First-principles data

Task: estimate the HSE06 on r2SCAN geometries result for a Ga atom (bonded to 4 O; 3.16 Å from the defect) at an O vacancy holding one H (charge -1; as H on metal; the missing O was bonded to 2 In and 1 Zn; nearest metals In at 1.9 Å, In at 2.0 Å, In at 2.6 Å, Ga at 3.2 Å and Ga at 3.3 Å) in a-InGaZnO4 (cooling rate 270 K/ps) (remark: such values missed their lab check; a learned potential made the glass; metals trap two of the electrons, and in HSE06 such forms are almost never as stable as charge +1; includes a lasting rearrangement of the glass).
Answer: ⁷¹Ga quadrupolar coupling constant C_Q -7.9 MHz